Simulation summary

With r²SCAN, we obtain for an O atom (bonded to 2 In and 1 Zn; 3.94 Å from the defect) at an O vacancy holding one H (charge +1; as H on metal; the missing O was bonded to 2 In and 1 Ga; nearest metals Ga at 1.7 Å, In at 2.0 Å, In at 2.4 Å, Ga at 3.3 Å and Zn at 3.8 Å) in amorphous InGaZnO4 of low density (4.75 g/cm³) (remark: not checked against measurements; a learned potential made the glass; without the cell's charged background, about 0.2 eV higher per unit of positive charge; with the core hole its sign may differ) an initial-state O 1s core-level binding energy shift relative to the O average in the defect-free film of 0.33 eV and an O 1s binding energy shift without final-state effects, relative to the same atom in the absence of the defect of 0.44 eV.